tetragonal Li7Sc2Zn3 in P4/mmm, #123 was studied in PBE, where its density equals 2.48 g/cm³, its ΔE vs. competing phases equals 13 meV per atom, its energy of cohesion equals 2.05 eV per atom and its DOS at EF equals 0.56 per eV per atom.
Within r²SCAN, LaH2S2I in P21/m is found to have a density of 4.17 g/cm³, a ΔE vs. competing phases of -17 meV per atom and an energy of cohesion of 3.85 eV per atom.
Cd2PdO4 in Pbam was studied in r²SCAN, where its density equals 7.77 g/cm³, its ΔE vs. competing phases equals -13 meV per atom and its energy of cohesion equals 3.50 eV per atom.
orthorhombic PtGeTe in Pca2_1, #29 was studied in r²SCAN, where its density equals 10.48 g/cm³, its ΔE vs. competing phases equals 14 meV per atom and its energy of cohesion equals 4.43 eV per atom.
Within PBE, orthorhombic Sc3Ti2VSi3 in Pmmn, #59 is found to have a density of 3.82 g/cm³, a ΔE vs. competing phases of 10 meV per atom, an energy of cohesion of 5.34 eV per atom and a DOS at EF of 0.82 per eV per atom.
Within r2SCAN+rVV10, brucite Mg(OH)2 in P-3m1, #164 (without spin polarization) is found to have a density of 2.47 g/cm³ and an energy of cohesion of 4.35 eV per atom. Experiment gives Mg(OH)2 (P-3m1) a density of 2.37 g/cm³ and a cohesive energy of 2005.9 kJ/mol (298 K).
trigonal K3InIr2O9 in P-3m1, #164 was studied in r²SCAN, where its density equals 6.66 g/cm³, its ΔE vs. competing phases equals 56 meV per atom and its energy of cohesion equals 4.23 eV per atom.
tetragonal Ga2IrO6 in P4_2/mnm, #136 was studied in r²SCAN, where its density equals 7.72 g/cm³, its ΔE vs. competing phases equals 46 meV per atom, its energy of cohesion equals 4.75 eV per atom and its DOS at EF equals 0.10 per eV per atom.
Within r2SCAN+rVV10, orthorhombic MnO(OH) in Pmn2_1, #31 is found to have a density of 4.40 g/cm³, a ΔE vs. competing phases of -25 meV per atom and an energy of cohesion of 4.63 eV per atom. Experimentally, MnO(OH) (manganite, P21/c) has a density of 4.335 g/cm³ (specific gravity).
monoclinic Rb3VO4 in Cc, #9 was studied in r²SCAN, where its density equals 3.83 g/cm³, its ΔE vs. competing phases equals 38 meV per atom and its energy of cohesion equals 4.60 eV per atom.
Within r²SCAN, monoclinic K2NaAlH5 in Cm, #8 is found to have a density of 1.66 g/cm³ and an energy of cohesion of 2.30 eV per atom.
Within r²SCAN, hexagonal Sc2Co3Si in P6_3/mmc, #194 (without spin polarization) is found to have a density of 6.14 g/cm³, an energy of cohesion of 4.96 eV per atom and a DOS at EF of 0.723 per eV per atom.
NaBO2 in R-3m was studied in r²SCAN, where its density equals 2.06 g/cm³ and its energy of cohesion equals 5.51 eV per atom. In the lab, NaBO2 (R-3c) shows a density of 2.464 g/cm³ (298 K).
Within r2SCAN+rVV10, TaI3Br in P-1 is found to have a density of 6.10 g/cm³, a ΔE vs. competing phases of 11 meV per atom and an energy of cohesion of 3.50 eV per atom.
Within r2SCAN+rVV10, orthorhombic Bi3O2NBr2 in Imm2, #44 is found to have a density of 8.12 g/cm³, an energy of cohesion of 3.26 eV per atom and a DOS at EF of 0.10 per eV per atom.
Within r2SCAN+D4, orthorhombic C3H3S2Br in Cmcm, #63 is found to have a density of 1.97 g/cm³ and a ΔE vs. competing phases of 153 meV per atom.
Within r²SCAN, Cr2MnFe2B2 in Amm2 is found to have a density of 6.94 g/cm³, a ΔE vs. competing phases of 57 meV per atom, an energy of cohesion of 4.76 eV per atom and a DOS at EF of 0.49 per eV per atom.
Within r2SCAN+rVV10, orthorhombic BiOF in Pnma, #62 is found to have a density of 9.49 g/cm³, a ΔE vs. competing phases of 14 meV per atom and an energy of cohesion of 4.09 eV per atom. When BiOF (zavaritskite, P4/nmm) is measured, the density is 9.21 g/cm³ (calculated from X-ray cell).
Within r²SCAN, Pa2GeAs2 in P4/nmm is found to have a density of 9.97 g/cm³, a ΔE vs. competing phases of 33 meV per atom, an energy of cohesion of 5.44 eV per atom and a DOS at EF of 0.75 per eV per atom.
LaAgHgAs2 in P3m1 was studied in r2SCAN+rVV10, where its density equals 8.26 g/cm³ and its energy of cohesion equals 3.55 eV per atom.
Ni4O5 in P-3m1 was studied in r²SCAN, where its density equals 6.27 g/cm³, its energy of cohesion equals 4.60 eV per atom and its DOS at EF equals 0.524 per eV per atom.
Within r²SCAN, rhombohedral ZnCl2 in R-3m, #166 is found to have a density of 3.40 g/cm³, a ΔE vs. competing phases of 35 meV per atom and an energy of cohesion of 2.70 eV per atom. When ZnCl2 (phase not stated) is measured, the cohesive energy is 2.67 eV per atom. When ZnCl2 (tetragonal) is measured, the density is 2.91 g/cm³ (298 K).
ilmenite-type LiTaO3 in R-3 was studied in r²SCAN, where its density equals 7.01 g/cm³, its ΔE vs. competing phases equals 53 meV per atom and its energy of cohesion equals 6.50 eV per atom. In the lab, LiTaO3 (trigonal, R3c) shows a density of 7.45 g/cm³ (single crystal, 298 K).
Within r²SCAN, tetragonal CaRuGe in P4/nmm, #129 is found to have a density of 5.74 g/cm³, a ΔE vs. competing phases of -46 meV per atom, an energy of cohesion of 4.69 eV per atom and a DOS at EF of 0.33 per eV per atom.
Within r²SCAN, rhombohedral BaSrRh3Au in R3m, #160 is found to have a density of 9.90 g/cm³, a ΔE vs. competing phases of 45 meV per atom, an energy of cohesion of 4.29 eV per atom and a DOS at EF of 0.47 per eV per atom.
orthorhombic TmAgF4 in Pmn2_1, #31 was studied in r²SCAN, where its density equals 7.56 g/cm³ and its ΔE vs. competing phases equals 2 meV per atom.
ilmenite-type ZnGeO3 in R-3 was studied in r²SCAN, where its density equals 6.26 g/cm³, its ΔE vs. competing phases equals 10 meV per atom and its energy of cohesion equals 4.53 eV per atom.
orthorhombic Ba3In2O4S2 in Amm2, #38 was studied in r2SCAN+rVV10, where its density equals 5.19 g/cm³ and its energy of cohesion equals 4.87 eV per atom.
hexagonal CaGaGe in P6_3/mmc, #194 was studied in r2SCAN+rVV10, where its density equals 4.63 g/cm³, its ΔE vs. competing phases equals -26 meV per atom, its energy of cohesion equals 3.73 eV per atom and its DOS at EF equals 0.24 per eV per atom.
Within r2SCAN+rVV10, tetragonal EuInBS4 in P-42c, #112 is found to have a density of 4.60 g/cm³, a ΔE vs. competing phases of 66 meV per atom and an energy of cohesion of 4.49 eV per atom.
orthorhombic RbCu2I3 in Cmcm, #63 was studied in r2SCAN+rVV10, where its density equals 4.96 g/cm³, its ΔE vs. competing phases equals 6 meV per atom and its energy of cohesion equals 2.93 eV per atom.
Within r2SCAN+U, monoclinic NaNiO2 in P2/c, #13 is found to have a density of 4.81 g/cm³. In the lab, NaNiO2 (monoclinic low-temperature form, C2/m) shows a density of 4.72 g/cm³.